Calculated properties

[r2SCAN meta-GGA] a-InGaZnO4 model prepared by cooling at 270 K/ps, O atom (bonded to 1 In and 3 Zn; 3.08 Å from the defect) at interstitial H (charge -1; as H on metal; nearest metals Ga at 1.6 Å, Zn at 3.0 Å, In at 3.0 Å, Zn at 3.1 Å and Ga at 3.2 Å) (remark: such values missed their lab check; a learned potential made the glass; usually not the lowest form at this charge; includes a lasting rearrangement of the glass): ¹⁷O quadrupolar coupling constant C_Q = 1.97 MHz, EFG asymmetry parameter η = 0.78